Simulation summary

| Formula | Case | Theory | Remark | Energy barrier from the adsorbed reactants to the transition state [eV] | Transition-state energy relative to the separated reactants [eV] | Reverse barrier height (from an intermediate state) [eV] |
|---|---|---|---|---|---|---|
| bare α-quartz SiO2(0001), closed by siloxane bridges | etch step (*O)4Si + H2O(g) → (*O)3Si(OH) + *OH (H2O breaking the Si-O back bond), 1.44 nm² cell | rev-vdW-DF2//r2SCAN+rVV10 | r2SCAN+rVV10 missed its lab check on barriers; a higher saddle may lie on the way | 2.35 | 2.17 | 0.58 |